{"compound": "clean GaN(101̄0) with adsorbed MoCl₅", "system": "coverage 1.01 per nm², reacted: split into MoCl3 (on Ga and N) and 2 × Cl (on Ga), 2 Mo-Cl bonds opened", "method": "r2SCAN+rVV10", "remark": "not checked against measurements; other products may be lower", "energy of reactive adsorption from the gas phase, negative for exothermic adsorption [eV]": -5.01}
{"compound": "an extra Ir atom in organosilicate glass (SiCOH) with CH2 as a quarter of its bridges", "system": "Fermi level at mid-gap", "method": "HSE06 on r2SCAN geometries", "remark": "not checked against measurements; the glass is a bond-switching model", "thermodynamically stable charge state [e]": 0.00}
{"compound": "non-crystalline In–Ga–Zn oxide with [In]:[Ga]:[Zn] = 1:1:2", "system": "Zn atom (bonded to 4 O; 3.43 Å from the defect) at an O vacancy with one H 3.1 Å away (charge -1; as H on metal; the missing O was bonded to 2 Ga and 1 Zn; the metals nearest to the vacant site are In at 1.8 Å, Zn at 2.1 Å, Ga at 2.7 Å, In at 3.0 Å and Ga at 3.1 Å)", "method": "LAK on r2SCAN geometries", "remark": "such values missed their lab check; a learned potential made the glass; it may ionize in a larger cell; metals trap two of the electrons, and in HSE06 such forms are almost never as stable as charge +1; the sign means little, as η is near 1", "⁶⁷Zn NMR quadrupolar coupling parameter C_Q [MHz]": -16.1}
{"compound": "non-crystalline In–Ga–Zn oxide with [In]:[Ga]:[Zn] = 2:3:1", "system": "In atom (bonded to 4 O; to 5 O without the defect; 2.71 Å from the defect) at an O vacancy (charge +2; the missing O was bonded to 2 In and 2 Ga; nearest metals Ga at 2.1 Å, In at 2.3 Å, Ga at 2.4 Å, In at 2.7 Å and Ga at 3.3 Å)", "method": "r2SCAN meta-GGA", "remark": "such values missed their lab check, which had only other elements; a learned potential made the glass", "¹¹⁵In nuclear quadrupole coupling constant (C_Q) [MHz]": 228, "electric field gradient asymmetry parameter": 0.10}
{"compound": "an extra Zn atom in amorphous Ta75Si25", "system": "relaxed from the largest voids, mean over sites", "method": "r2SCAN meta-GGA", "remark": "a learned potential made the glass", "QTAIM charge of Zn at the saddle point of the hop with the smallest migration barrier [e]": -0.65, "atomic volume of Zn from Bader analysis, saddle point of the easiest hop [Å³]": 14.7, "Zn magnetic moment at the saddle point of the easiest hop [μ_B]": 0, "Zn nearest-neighbor distance in the transition state of the easiest hop [angstrom]": 2.39}
{"compound": "S replacing O near the interface of amorphous HfO₂ on a single WS₂ layer", "system": "distance to interface 1 = 0.7 Å, in a-HfO₂, Hf coordination number 2", "method": "HSE06+D3(BJ)", "remark": "one site in one model; not converged with the cell's size; this method missed its lab check", "Hubbard U of the defect level, U_eff, with q = +1 as the middle charge state [eV]": -0.86}
{"compound": "surface decomposition of MoO(OH)Cl₂* to MoO₂Cl₂* + H* on the Si termination of Mo₅Si₃(110)", "method": "harmonic transition-state theory on optB88-vdW//rev-vdW-DF2", "remark": "the same calculation in rev-vdW-DF2 missed its lab check on barriers", "base-10 logarithm of the per-site reverse rate constant in s⁻¹ at 300 °C and unit coverages": 3.6}
{"compound": "non-crystalline In–Ga–Zn oxide with [In]:[Ga]:[Zn] = 2:1:3", "system": "Zn atom (bonded to 4 O; 2.82 Å from the defect) at interstitial H (charge -1; as a hydroxyl; nearest metals Zn at 2.3 Å, Zn at 2.3 Å, Zn at 2.5 Å, Zn at 2.6 Å and Zn at 2.8 Å)", "method": "HSE06 on r2SCAN geometries", "remark": "such values missed their lab check; a learned potential made the glass; metals trap two of the electrons, and in HSE06 such forms are almost never as stable as charge +1; includes a lasting rearrangement of the glass", "⁶⁷Zn NMR quadrupolar coupling parameter C_Q [MHz]": 24.1}